First-principles data

CuZn2GaS4 [I-42m]; r2SCAN meta-GGA; vibrational contribution to the free energy at 50 K: 40 meV per atom; vibrational contribution to the free energy at 100 K: 37 meV per atom; vibrational contribution to the free energy at 200 K: 21 meV per atom; vibrational contribution to the free energy at 298 K: -5 meV per atom; vibrational contribution to the free energy at 600 K: -125 meV per atom; vibrational contribution to the free energy at 1000 K: -342 meV per atom
ZnSeO3 [Pbca], at 300 K; r2SCAN meta-GGA; frequency at which the normalised accumulated lattice thermal conductivity for 100 nm crystallites reaches 50%: 51 cm⁻¹; frequency at which the normalised accumulated lattice thermal conductivity for 100 nm crystallites reaches 90%: 130 cm⁻¹
UPbBa2O6 [Fm-3m]; HSE06 hybrid DFT; electronic part of the relative permittivity (εel): 4.85; n: 2.20; birefringence: 0.000; reflectivity below the band gap: 0.141; electronic polarizability: 24.1 Å³ per formula unit
monoclinic GaTe [C2/m]; r2SCAN+rVV10; rms displacement of Ga along the a axis at 298 K: 0.132 Å; √⟨u_b²⟩ of Ga at 298 K: 0.117 Å; u_rms,∥c(Ga, 298 K): 0.127 Å; rms displacement of Te along the a axis at 298 K: 0.130 Å; √⟨u_b²⟩ of Te at 298 K: 0.109 Å; u_rms,∥c(Te, 298 K): 0.122 Å